Crystal & Space group & Theory & Result \\
\hline
Sc5Mg & P4/mmm, #123 & r²SCAN & Sc 3d orbital occupancy per atom 1.9; mean energy of the filled scandium 3d states measured from the Fermi level -0.90 eV \\
PaNbVO6 & P-31c, #163 & r²SCAN+U & V 3d orbital occupancy per atom 3.3; occupied V 3d band center relative to the valence band maximum -1.28 eV; O 2p orbital occupancy per atom 4.8; occupied O 2p band center relative to the valence band maximum -4.34 eV \\
TiP3O9 & Cc, #9 & r²SCAN+U & Ti 3d orbital occupancy per atom 2.0; occupied Ti 3d band center relative to the valence band maximum -3.43 eV; P 3p orbital occupancy per atom 0.9; occupied P 3p band center relative to the valence band maximum -7.73 eV; O 2p orbital occupancy per atom 4.8; occupied O 2p band center relative to the valence band maximum -5.51 eV \\
Ba2CdS2I2 & I4/mmm, #139 & r²SCAN+rVV10 & I 5p orbital occupancy per atom 5.7; occupied I 5p band center relative to the valence band maximum -3.30 eV \\
ErBiGeO5 & Pbca & r²SCAN & Ge 4s orbital occupancy per atom 0.5; occupied Ge 4s band center relative to the valence band maximum -6.68 eV; Ge 4p orbital occupancy per atom 1.0; occupied Ge 4p band center relative to the valence band maximum -3.87 eV; O 2p orbital occupancy per atom 5.0; occupied O 2p band center relative to the valence band maximum -2.18 eV \\
Na2SrPuBr8 & P2/m, #10 & r²SCAN+U & Pu 6d orbital occupancy per atom 2.3; Pu 5f orbital occupancy per atom 4.9; occupied Pu 5f band center relative to the valence band maximum -2.32 eV; Br 4p orbital occupancy per atom 5.5; occupied Br 4p band center relative to the valence band maximum -1.45 eV \\
δ-GeS2 & - & r²SCAN+rVV10 & Ge 4s orbital occupancy per atom 1.2; occupied Ge 4s band center relative to the valence band maximum -9.90 eV; Ge 4p orbital occupancy per atom 2.2; S 3p orbital occupancy per atom 4.5; occupied S 3p band center relative to the valence band maximum -2.20 eV \\
BaSn2BrF5 & P4/nmm, #129 & r²SCAN & Br 4p orbital occupancy per atom 5.5; occupied Br 4p band center relative to the valence band maximum -1.51 eV; F 2p orbital occupancy per atom 5.7; occupied F 2p band center relative to the valence band maximum -4.67 eV \\
La5Co2Zn2 & Cmce, #64 & r²SCAN & Zn 3d orbital occupancy per atom 9.9; mean energy of the filled zinc 3d states measured from the Fermi level -7.23 eV \\
HfTiFe2Ir2Al2 & P-4m2, #115 & r²SCAN & Ir 5d orbital occupancy per atom 8.0; occupied Ir 5d band center relative to the valence band maximum -3.67 eV; Al 3p orbital occupancy per atom 2.4; occupied Al 3p band center relative to the valence band maximum -3.76 eV \\
La2InGa4Al3 & P-4m2, #115 & r²SCAN & La 5d orbital occupancy per atom 2.1; mean energy of the filled lanthanum 5d states measured from the Fermi level -2.83 eV; La 4f orbital occupancy per atom 0.2; mean energy of the filled lanthanum 4f states measured from the Fermi level -1.46 eV; In 5s orbital occupancy per atom 1.0; mean energy of the filled indium 5s states measured from the Fermi level -6.54 eV \\
Y8Sn3GeTe4 & R-3m & r²SCAN+rVV10 & Y 4d orbital occupancy per atom 2.0; mean energy of the filled yttrium 4d states measured from the Fermi level -2.36 eV; Sn 5s orbital occupancy per atom 1.4; mean energy of the filled tin 5s states measured from the Fermi level -7.02 eV; Sn 5p orbital occupancy per atom 3.2; mean energy of the filled tin 5p states measured from the Fermi level -1.36 eV \\
C16H8F4I2N2O2 & P-1, #2 & r²SCAN+rVV10 & C 2p orbital occupancy per atom 2.5; occupied C 2p band center relative to the valence band maximum -5.72 eV; H 1s orbital occupancy per atom 0.6; occupied H 1s band center relative to the valence band maximum -6.58 eV; O 2p orbital occupancy per atom 4.5; occupied O 2p band center relative to the valence band maximum -3.03 eV \\
Au8Zn2Sn & C2/m, #12 & r²SCAN & Au 5d orbital occupancy per atom 9.8; mean energy of the filled gold 5d states measured from the Fermi level -4.64 eV; Zn 3d orbital occupancy per atom 10; mean energy of the filled zinc 3d states measured from the Fermi level -7.76 eV; Sn 5s orbital occupancy per atom 1.8; mean energy of the filled tin 5s states measured from the Fermi level -7.05 eV \\
Sr2HfSnO6 & P21/c, #14 & r²SCAN & O 2p orbital occupancy per atom 5.1; occupied O 2p band center relative to the valence band maximum -1.58 eV \\
Sm4Fe3B6 & C2/m, #12 & r²SCAN & Sm 5d orbital occupancy per atom 2.3; mean energy of the filled samarium 5d states measured from the Fermi level -2.28 eV; Fe 3d orbital occupancy per atom 6.7; mean energy of the filled iron 3d states measured from the Fermi level -2.35 eV; B 2p orbital occupancy per atom 2.5; mean energy of the filled boron 2p states measured from the Fermi level -4.44 eV \\